First-principles data

rev-vdW-DF2 run on MoOCl₄ adsorbed on Mo(110) already carrying 10.7 CO adsorbates per square nanometre, 1.12 nm² of surface per periodic cell (remark: a pose with a barely broken bond is lower; an adsorbed state may be short-lived; it may split as it lands) finished: intramolecular Mo–Cl bond length of the adsorbed species = 2.30 angstrom, intramolecular Mo–O bond length of the adsorbed species = 1.66 angstrom